DFT results

Ru(0001) with one hcp-bound O atom per four top-layer Ru atoms (2×2 periodicity), N atom (in N2; bonded to N, and to Ru of the surface) of reacted N2O (split into N2 (on Ru) and O (on Ru)), coverage 0.99 × 10¹⁴ cm⁻² | r2SCAN+rVV10 (remark: other products may be lower) | nitrogen–nitrogen bond length: 1.11 Å | d(N–Ru_surf): 1.99 Å | height along the surface normal, measured from the adsorbate-free slab's topmost heavy atom: 0.8 Å
monoclinic ZrO2, N_O-N_O pair, charge state +3, 3-fold coordinated O site, C1 symmetry | r2SCAN meta-GGA | length of the defect's N-N bond: 1.172 Å | net integrated spin magnetization: 1 μ_B
Al2O3(0001) (α phase, clean surface), N atom (bonded to N and O) of intact adsorbed N2O, coverage 0.73 × 10¹⁴ cm⁻² | r2SCAN+rVV10 | nitrogen–nitrogen bond length: 1.11 Å | N–O bond length: 1.20 Å | height along the surface normal, measured from the adsorbate-free slab's topmost heavy atom: 2.5 Å
monoclinic HfO2 in #14, N_i-N_i pair, charge state +2, 3-fold coordinated O site, C1 symmetry | PBEsol at r2SCAN's lattice | length of the defect's N-N bond: 1.227 Å
wurtzite AlN in #186, point defect N_i, defect charge +1, Cs point symmetry | HSE06 at r2SCAN's lattice | length of the defect's N-N bond: 1.262 Å